baddeleyite-type hafnium oxide, Sn_Hf-V_O complex, charge state -2, at the O site coordinated by 3 Hf at 2.04–2.14 Å by r2SCAN (remark: such values missed their lab check) -> initial-state O 1s binding-energy shift from the perfect crystal (one atom 3.2 Å from the defect's centre, the lower in value of 2 sorts there) -0.30 eV, initial-state O 1s binding-energy shift from the perfect crystal (one atom 3.2 Å from the defect's centre, the higher in value of 2 sorts there) -0.11 eV, initial-state O 1s binding-energy shift from the perfect crystal (mean over 2 atoms 3.6 Å from the defect's centre) -0.99 eV, initial-state O 1s binding-energy shift from the perfect crystal (one atom 3.8 Å from the defect's centre) -0.24 eV, initial-state O 1s binding-energy shift from the perfect crystal (one atom 5.0 Å from the defect's centre) -0.65 eV
α-Al2O3 (space group R-3c), Ga on Al's site next to Y on Al's site, charge 0 by r2SCAN (remark: such values missed their lab check) -> initial-state O 1s binding-energy shift from the perfect crystal (mean over 3 atoms 1.6 Å from the defect's centre) -0.23 eV, initial-state O 1s binding-energy shift from the perfect crystal (mean over 3 atoms 2.9 Å from the defect's centre, the lower in value of 2 sorts there) -0.30 eV, initial-state O 1s binding-energy shift from the perfect crystal (mean over 3 atoms 2.9 Å from the defect's centre, the higher in value of 2 sorts there) 0.12 eV, initial-state O 1s binding-energy shift from the perfect crystal (mean over 2 atoms 4.6 Å from the defect's centre) -0.20 eV
C-type scandium oxide, N_O-H_i complex, defect charge of 0 by r2SCAN (remark: such values missed their lab check) -> initial-state O 1s binding-energy shift from the perfect crystal (one atom 2.3 Å from the defect's centre) 0.05 eV, initial-state O 1s binding-energy shift from the perfect crystal (one atom 2.7 Å from the defect's centre) -0.06 eV, initial-state O 1s binding-energy shift from the perfect crystal (mean over 2 atoms 2.8 Å from the defect's centre) 0.01 eV, initial-state O 1s binding-energy shift from the perfect crystal (one atom 3.1 Å from the defect's centre) 0.03 eV, initial-state O 1s binding-energy shift from the perfect crystal (mean over 2 atoms 3.2 Å from the defect's centre) 0.01 eV
monoclinic ZrO2 (space group P21/c), Al on Zr's site next to Y on Zr's site, charge -2 by r2SCAN (remark: such values missed their lab check) -> initial-state O 1s binding-energy shift from the perfect crystal (one atom 0.8 Å from the defect's centre) -1.04 eV, initial-state O 1s binding-energy shift from the perfect crystal (one atom 2.2 Å from the defect's centre) -0.48 eV, initial-state O 1s binding-energy shift from the perfect crystal (one atom 2.4 Å from the defect's centre) -0.56 eV, initial-state O 1s binding-energy shift from the perfect crystal (one atom 2.5 Å from the defect's centre) -0.49 eV, initial-state O 1s binding-energy shift from the perfect crystal (one atom 3.0 Å from the defect's centre) -0.37 eV, initial-state O 1s binding-energy shift from the perfect crystal (mean over 2 atoms 3.1 Å from the defect's centre, the lower in value of 2 sorts there) -0.64 eV